Calculated properties

Crystal & Symmetry & Case & Functional & Remark & Result \\
\hline
hexagonal La$_{2}$O$_{3}$ & P$\bar{3}$m1 & Si$_{\mathrm{La}}$–V$_{\mathrm{O}}$, charge 0, spin 1/2, on the O site with 4 La at a mean 2.39 Å, about Cs symmetry, nucleus: O with 4 La at 2.36 to 2.41 Å, 4.66 Å from the atom with the most spin & PBEsol on HSE06 geometries & this charge is never the stable one & isotropic ¹⁷O hyperfine coupling a -0.79 MHz; axial ¹⁷O hyperfine coupling b (A∥ = a + 2b) -1.68 MHz; net spin on the atom (in its Voronoi cell) 0.029 electrons \\
alpha-quartz GeO$_{2}$ & P3$_{1}$21 & V$_{\mathrm{Ge}}$–H$_{\mathrm{i}}$, charge 0, spin 1/2, about C1 symmetry, nucleus: O with 2 Ge at 1.74 to 1.75 Å, 2.9 Å from the atom with the most spin & DD-PBE0 on HSE06 geometries & - & isotropic ¹⁷O hyperfine coupling a -7.88 MHz; axial ¹⁷O hyperfine coupling b (A∥ = a + 2b) -2.22 MHz; quadrupole coupling eQVzz/h of ¹⁷O -7.60 MHz; net spin on the atom (in its Voronoi cell) 0.011 electrons \\
C-type Y$_{2}$O$_{3}$ & - & Al$_{\mathrm{Y}}$–V$_{\mathrm{O}}$, charge -1, spin 1/2, on the Y site with 6 O at a mean 2.28 Å, about C1 symmetry, nucleus: O with 4 Y at 2.25 to 2.34 Å, 4.35 Å from the atom with the most spin & DD-PBE0 on HSE06 geometries & - & isotropic ¹⁷O hyperfine coupling a -7.14 MHz; axial ¹⁷O hyperfine coupling b (A∥ = a + 2b) -1.38 MHz; quadrupole coupling eQVzz/h of ¹⁷O -0.84 MHz; net spin on the atom (in its Voronoi cell) 0.027 electrons \\
monoclinic HfO2 & P21/c & Ba on Hf's site next to Ti on Hf's site, charge -3, spin 1/2, about C1 symmetry, nucleus: O with 3 Hf at 2.00 to 2.18 Å, 2.96 Å from the atom with the most spin & PBEsol on HSE06 geometries & - & isotropic ¹⁷O hyperfine coupling a -6.03 MHz; axial ¹⁷O hyperfine coupling b (A∥ = a + 2b) -1.20 MHz; quadrupole coupling eQVzz/h of ¹⁷O 2.75 MHz; net spin on the atom (in its Voronoi cell) 0.009 electrons \\
monoclinic ZrO$_{2}$ & - & Mg$_{\mathrm{Zr}}$–Ta$_{\mathrm{Zr}}$, charge 0, spin 1/2, about C1 symmetry, nucleus: O with 3 Zr at 2.03 to 2.18 Å, 2.92 Å from the atom with the most spin & PBEsol on HSE06 geometries & this charge is never the stable one & isotropic ¹⁷O hyperfine coupling a -2.58 MHz; axial ¹⁷O hyperfine coupling b (A∥ = a + 2b) -6.99 MHz; quadrupole coupling eQVzz/h of ¹⁷O -0.94 MHz; net spin on the atom (in its Voronoi cell) 0.044 electrons \\
alpha-quartz SiO$_{2}$ & P3$_{2}$21 & Mg$_{\mathrm{Si}}$–K$_{\mathrm{i}}$, charge 0, spin 1/2, about C1 symmetry, nucleus: O with 1 Si at 1.61 Å, 1 Mg at 2.03 Å and 1 K at 2.43 Å, 2.37 Å from the atom with the most spin & PBEsol on HSE06 geometries & HSE06, which gave the structure, may spread the hole too far & isotropic ¹⁷O hyperfine coupling a -53.4 MHz; axial ¹⁷O hyperfine coupling b (A∥ = a + 2b) -54.2 MHz; quadrupole coupling eQVzz/h of ¹⁷O -5.74 MHz; net spin on the atom (in its Voronoi cell) 0.358 electrons \\
α-Al$_{2}$O$_{3}$ & R$\bar{3}$c & C$_{\mathrm{Al}}$–Si$_{\mathrm{Al}}$, charge -1, spin 1/2, about C1 symmetry, nucleus: O with 3 Al at 1.76 to 1.84 Å, 2.29 Å from the atom with the most spin & PBEsol on HSE06 geometries & - & isotropic ¹⁷O hyperfine coupling a -71.0 MHz; axial ¹⁷O hyperfine coupling b (A∥ = a + 2b) -18.1 MHz; quadrupole coupling eQVzz/h of ¹⁷O 2.54 MHz; net spin on the atom (in its Voronoi cell) 0.111 electrons \\
β-Ga$_{2}$O$_{3}$ & C2/m & Cl$_{\mathrm{O}}$–Mg$_{\mathrm{Ga}}$, charge +1, spin 1/2, on the O site with 3 Ga at a mean 1.91 Å and the Ga site with 6 O at a mean 2.00 Å, about C1 symmetry, nucleus: O with 3 Ga at 1.84 to 1.95 Å, 3.08 Å from the atom with the most spin & r2SCAN on HSE06 geometries & in a test radical the isotropic part was over 25% off the all-electron value & isotropic ¹⁷O hyperfine coupling a -5.80 MHz; axial ¹⁷O hyperfine coupling b (A∥ = a + 2b) -6.39 MHz \\
4H-SiC & P6$_{3}$mc & Ga$_{\mathrm{Si}}$–O$_{\mathrm{C}}$, 4H polytype, charge 0, spin 1/2, on the hexagonal site of Si and the quasi-cubic site of C, about C1 symmetry, nucleus: O with 2 Si at 1.76 Å and 1 Ga at 2.15 Å, part of the defect, 2.45 Å from the atom with the most spin & DD-PBE0 on HSE06 geometries & - & isotropic ¹⁷O hyperfine coupling a -241 MHz; axial ¹⁷O hyperfine coupling b (A∥ = a + 2b) -7.00 MHz; net spin on the atom (in its Voronoi cell) 0.096 electrons \\
antiferrodistortive SrTiO$_{3}$ & - & point defect Pd$_{\mathrm{Ti}}$, charge -1, spin 1/2, about C1 symmetry, nucleus: O with 1 Ti at 1.82 Å, 1 Pd at 2.13 Å and 3 Sr at 2.56 to 2.76 Å, 2.13 Å from the atom with the most spin, mean of 2 alike & HSE06 hybrid DFT & some of the distortion may be the host's own & isotropic ¹⁷O hyperfine coupling a -104 MHz; axial ¹⁷O hyperfine coupling b (A∥ = a + 2b) -17.7 MHz; quadrupole coupling eQVzz/h of ¹⁷O -2.40 MHz; field-gradient asymmetry η 0.09; net spin on the atom (in its Voronoi cell) 0.111 electrons; net s spin on the atom (in its PAW sphere) 0.012 electrons \\
InGaZnO$_{4}$ & P2/m & point defect Os$_{\mathrm{Ga}}$, Ga and Zn ordered in rows, charge 0, spin 3/2, about Cs symmetry, nucleus: O with 1 Ga at 1.84 Å, 1 Os at 1.96 Å and 1 Zn at 2.03 Å, 1.96 Å from the atom with the most spin, mean of 2 alike & r2SCAN on HSE06 geometries & in a test radical the isotropic part was over 25% off the all-electron value & isotropic ¹⁷O hyperfine coupling a -19.3 MHz; axial ¹⁷O hyperfine coupling b (A∥ = a + 2b) 3.43 MHz \\
rutile TiO$_{2}$ & - & point defect Os$_{\mathrm{Ti}}$, charge 0, spin 1, about D2h symmetry, nucleus: O with 2 Ti at 1.90 to 1.97 Å and 1 Os at 2.01 Å, 2.01 Å from the atom with the most spin, mean of 4 alike & r2SCAN on HSE06 geometries & in a test radical the isotropic part was over 25% off the all-electron value & isotropic ¹⁷O hyperfine coupling a -3.93 MHz; axial ¹⁷O hyperfine coupling b (A∥ = a + 2b) -4.17 MHz \\
wurtzite ZnO & P63mc & Ni on Zn's site, charge 0, spin 1, about Cs symmetry, nucleus: O with 3 Zn at 1.96 to 1.97 Å and 1 Ni at 1.99 Å, 1.99 Å from the atom with the most spin & PBEsol on HSE06 geometries & rough, as it's sensitive to the k-mesh & isotropic ¹⁷O hyperfine coupling a -12.1 MHz; axial ¹⁷O hyperfine coupling b (A∥ = a + 2b) -1.74 MHz \\
ordered Hf$_{0.5}$Zr$_{0.5}$O$_{2}$ & Pc & Y$_{\mathrm{Hf}}$–H$_{\mathrm{i}}$, polar orthorhombic phase, Hf and Zr in alternate (001) planes, charge +1, spin 1/2, about C1 symmetry, nucleus: O with 2 Zr at 2.08 to 2.15 Å, 1 Hf at 2.17 Å and 1 Y at 3.06 Å, 2.74 Å from the atom with the most spin & HSE06 hybrid DFT & - & isotropic ¹⁷O hyperfine coupling a -7.09 MHz; axial ¹⁷O hyperfine coupling b (A∥ = a + 2b) -7.33 MHz; quadrupole coupling eQVzz/h of ¹⁷O 0.68 MHz; field-gradient asymmetry η 0.86; net spin on the atom (in its Voronoi cell) 0.041 electrons; net s spin on the atom (in its PAW sphere) 0.001 electrons \\
MgO & - & Ti$_{\mathrm{Mg}}$–H$_{\mathrm{i}}$, charge -1, spin 1, about C3v symmetry, nucleus: O with 5 Mg at 2.05 to 2.12 Å and 1 Ti at 2.23 Å, 2.23 Å from the atom with the most spin, mean of 3 alike & HSE06 hybrid DFT & - & isotropic ¹⁷O hyperfine coupling a 0.91 MHz; axial ¹⁷O hyperfine coupling b (A∥ = a + 2b) -0.92 MHz; quadrupole coupling eQVzz/h of ¹⁷O -0.16 MHz; field-gradient asymmetry η 0.61; net spin on the atom (in its Voronoi cell) 0.033 electrons; net p spin on the atom (in its PAW sphere) 0.005 electrons \\